## yttrium molybdenum oxide Y$_{2}$MoO$_{6}$ (Ccce, No. 68), start: r²SCAN, carriers: holes
G₀W₀@r²SCAN, with spin-orbit coupling where it matters, at 300 K results
hole DOS effective mass (G0W0): 9.05 m_e

## Mg$_{2}$Sc$_{3}$SbS$_{8}$ (R$\bar{3}$m, No. 166), start: r²SCAN, carriers: holes
G₀W₀@r²SCAN, with spin-orbit coupling where it matters, at 300 K results
hole DOS effective mass (G0W0): 3.56 m_e

## SrIn$_{2}$AsP (P6$_{3}$mc, No. 186), start: r²SCAN, carriers: holes
G₀W₀@r²SCAN, with spin-orbit coupling where it matters, at 300 K results
hole DOS effective mass (G0W0): 0.27 m_e

## calcite-type ScBO$_{3}$
G₀W₀@r²SCAN, with spin-orbit coupling where it matters, at 300 K results
hole DOS effective mass (G0W0): 14.57 m_e

## SrPb$_{4}$SeS$_{4}$ (I4/m, No. 87), start: r²SCAN, carriers: holes
G₀W₀@r²SCAN, with spin-orbit coupling where it matters, at 300 K results
hole DOS effective mass (G0W0): 2.15 m_e

## Ca$_{2}$SnTeO$_{7}$ (Imma, No. 74), start: r²SCAN, carriers: holes
G₀W₀@r²SCAN, with spin-orbit coupling where it matters, at 300 K results
hole DOS effective mass (G0W0): 3.73 m_e

## ZrSnSi$_{2}$Se$_{6}$ (P312, No. 149), start: r²SCAN, carriers: holes
G₀W₀@r²SCAN, with spin-orbit coupling where it matters, at 300 K results
hole DOS effective mass (G0W0): 3.57 m_e

## lead niobium oxide PbNb$_{2}$O$_{6}$ (P$\bar{3}$, No. 147)
G₀W₀@r²SCAN, with spin-orbit coupling where it matters, at 300 K results
hole DOS effective mass (G0W0): 0.73 m_e

## BeAl2S4 (Pnma), start: r²SCAN, carriers: holes
G₀W₀@r²SCAN, with spin-orbit coupling where it matters, at 300 K results
hole DOS effective mass (G0W0): 4.08 m_e

## ScSbTe$_{3}$ (R3m, No. 160), start: r²SCAN, carriers: holes
G₀W₀@r²SCAN, with spin-orbit coupling where it matters, at 300 K results
hole DOS effective mass (G0W0): 0.38 m_e

## CdP2 (I4122)
G₀W₀@r²SCAN, with spin-orbit coupling where it matters, at 300 K results
hole DOS effective mass (G0W0): 0.97 m_e

## defect chalcopyrite CdAl$_{2}$S$_{4}$
G₀W₀@r²SCAN, with spin-orbit coupling where it matters, at 300 K results
hole DOS effective mass (G0W0): 8.13 m_e

## Tl$_{2}$Ge$_{2}$O$_{5}$ (Pbcn, No. 60), start: r²SCAN, carriers: holes
G₀W₀@r²SCAN, with spin-orbit coupling where it matters, at 300 K results
hole DOS effective mass (G0W0): 1.50 m_e

## Al$_{2}$GeO$_{5}$ (Pnnm, No. 58)
G₀W₀@r²SCAN, with spin-orbit coupling where it matters, at 300 K results
hole DOS effective mass (G0W0): 3.71 m_e

## ZrSnGe$_{2}$Se$_{6}$ (P312, No. 149), start: r²SCAN, carriers: holes
G₀W₀@r²SCAN, with spin-orbit coupling where it matters, at 300 K results
hole DOS effective mass (G0W0): 1.96 m_e

## cubic pyrochlore Ca$_{2}$Ta$_{2}$O$_{7}$
G₀W₀@r²SCAN, with spin-orbit coupling where it matters, at 300 K results
hole DOS effective mass (G0W0): 4.15 m_e

## Sr3PbSeS3 (P4/nmm)
G₀W₀@r²SCAN, with spin-orbit coupling where it matters, at 300 K results
hole DOS effective mass (G0W0): 0.85 m_e

## chalcopyrite ZnGeSb$_{2}$
G₀W₀@r²SCAN, with spin-orbit coupling where it matters, at 300 K results
hole DOS effective mass (G0W0): 0.28 m_e

## scandium indium sulfide ScInS$_{2}$ (R$\bar{3}$m, No. 166)
G₀W₀@r²SCAN, with spin-orbit coupling where it matters, at 300 K results
hole DOS effective mass (G0W0): 0.49 m_e

## Ca2SnGeTe4 (Cmmm), start: r²SCAN, carriers: holes
G₀W₀@r²SCAN, with spin-orbit coupling where it matters, at 300 K results
hole DOS effective mass (G0W0): 0.09 m_e

## TiSi$_{39}$C$_{40}$ (Pm, No. 6), start: r²SCAN, carriers: holes
G₀W₀@r²SCAN, with spin-orbit coupling where it matters, at 300 K results
hole DOS effective mass (G0W0): 1.82 m_e

## radium hafnium oxide Ra$_{2}$HfO$_{4}$ (Pnma, No. 62)
G₀W₀@r²SCAN, with spin-orbit coupling where it matters, at 300 K results
hole DOS effective mass (G0W0): 9.98 m_e

## CdGeAs$_{2}$ (Pna2$_{1}$, No. 33), start: r²SCAN, carriers: holes
G₀W₀@r²SCAN, with spin-orbit coupling where it matters, at 300 K results
hole DOS effective mass (G0W0): 0.31 m_e

## ZnSiAs$_{2}$ (I2$_{1}$2$_{1}$2$_{1}$, No. 24), start: r²SCAN, carriers: holes
G₀W₀@r²SCAN, with spin-orbit coupling where it matters, at 300 K results
hole DOS effective mass (G0W0): 0.38 m_e

## ScSbSe$_{3}$ (R3m, No. 160)
G₀W₀@r²SCAN, with spin-orbit coupling where it matters, at 300 K results
hole DOS effective mass (G0W0): 0.73 m_e

## gallium aluminum oxide GaAlO$_{3}$ (R$\bar{3}$, No. 148)
G₀W₀@r²SCAN, with spin-orbit coupling where it matters, at 300 K results
hole DOS effective mass (G0W0): 6.14 m_e

## ordered InAs$_{0.875}$P$_{0.125}$ (F$\bar{4}$3m, No. 216)
G₀W₀@r²SCAN, with spin-orbit coupling where it matters, at 300 K results
hole DOS effective mass (G0W0): 0.62 m_e

## ruthenium osmium phosphide RuOsP$_{8}$ (P$\bar{3}$1c, No. 163), start: r²SCAN, carriers: holes
G₀W₀@r²SCAN, with spin-orbit coupling where it matters, at 300 K results
hole DOS effective mass (G0W0): 3.14 m_e

## ordered Ge$_{0.75}$Si$_{0.25}$O$_{2}$ (Cmmm, No. 65)
G₀W₀@r²SCAN, with spin-orbit coupling where it matters, at 300 K results
hole DOS effective mass (G0W0): 1.35 m_e

## SiC (Pbca, No. 61), start: r²SCAN, carriers: holes
G₀W₀@r²SCAN, with spin-orbit coupling where it matters, at 300 K results
hole DOS effective mass (G0W0): 1.57 m_e

## cobalt scandium oxide CoScO$_{3}$ (R3c, No. 161)
G₀W₀@r²SCAN, with spin-orbit coupling where it matters, at 300 K results
hole DOS effective mass (G0W0): 14.41 m_e

## ordered W$_{0.5}$Mo$_{0.5}$S$_{4}$ (P1, No. 1), start: r²SCAN, carriers: holes
G₀W₀@r²SCAN, with spin-orbit coupling where it matters, at 300 K results
hole DOS effective mass (G0W0): 0.66 m_e